Simulation summary

ordered Cd₀.₆Zn₀.₄S₀.₆Te₀.₄(100) surface in No. 119, t_film = 4.2 Å | N12 | computed bandgap: 1.7 eV
ordered Cd₀.₂Hg₀.₈Te in No. 44 | DFT-HSE06 | computed bandgap: 0.2 eV [measured: Cd0.2Hg0.8Te (alloy, F-43m): band gap 0.16 eV (298 K, optical absorption)]
Hg3ZnTe4 in R3m | DFT-r2SCAN | computed bandgap: 0.0 eV
ordered Zn₀.₅Cd₀.₅SnSCl₂ in No. 12 | r2SCAN+rVV10 | computed bandgap: 2.6 eV
Mg₂MnSe₃(100) surface in No. 44, t_film = 8.4 Å | DFT-HSE06 (remark: not the ground state) | computed bandgap: 3.2 eV
ZrRuCoAl in Imm2 | HISS | computed bandgap: 1.0 eV
Ti₂Fe in No. 139 | HSE12 | computed bandgap: 0.0 eV
LaNiSnSi in Cmcm, (001) surface, 8.6 Å film | DFT-r2SCAN | computed bandgap: 0.0 eV
Hf3Al2, (100) film, about 11 Å thick | DFT-HSE06 | computed bandgap: 0.0 eV
TaRh₂Ga(110) surface in No. 123, t_film = 6.1 Å | HSE03+SOC | computed bandgap: 0.0 eV
Ir₂ZnGa in No. 123 | DFT-PBEsol | computed bandgap: 0.0 eV
SrCuGe(11-20) surface in No. 187, t_film = 6.2 Å | DFT-HSE06 | computed bandgap: 0.0 eV
Ba6Sr2Pd in Fm-3m, (111) surface, 14.4 Å film | HISS | computed bandgap: 0.0 eV
Au₂GaSn₂(010) surface in No. 36, t_film = 13.0 Å | DFT-HSE06 | computed bandgap: 0.0 eV
NbW3Ni4Ge4 in Pm | DFT-HSE06 | computed bandgap: 0.0 eV
Tl₂RuCl₂Br₄(001) surface in No. 12, t_film = 5.8 Å | BLYP+SOC | computed bandgap: 0.0 eV
Sc4TiN4 in I4/m, (100) surface, 13.9 Å film | DFT-HSE06 | computed bandgap: 0.0 eV
CoTeI in Pmmn | DFT (LDA) | computed bandgap: 0.0 eV
La₃Bi₂S(11-20) surface in No. 164, t_film = 6.7 Å | HISS | computed bandgap: 0.0 eV
MnFe₃Co, (010)-oriented slab, thickness: approx. 8 Å, indexing: ordered cell, substitution: Pt for outermost Mn | HISS | computed bandgap: 0.0 eV
Sr₂CaO₃(10-10) surface in No. 164, t_film = 9.2 Å | HLE16 | computed bandgap: 1.7 eV
MgAs4 in P21/c | DFT-PBEsol | computed bandgap: 0.0 eV
Cd2SPo in I-42d | r2SCAN+rVV10 | computed bandgap: 0.4 eV
Heusler ScCu₂Al(110) surface, t_film = 4.3 Å | LDA (VWN) | computed bandgap: 0.0 eV